Simulation summary

Q: What does rev-vdW-DF2 give for Se2Cl2 as a crystalline solid (molecular solid, P21/c, 4 f.u. per primitive cell) (remark: the crystal's bond lengths may be wrong, to judge by measurements)?
A: The Se-Cl bond length (avg.) is 2.305 Å, the mean Se-Se bond length is 2.251 Å, the shortest intermolecular d(Se···Cl) is 3.02 Å, the shortest nonbonded Cl...Cl distance between molecules is 3.43 Å and the shortest nonbonded Se...Se distance between molecules is 3.70 Å.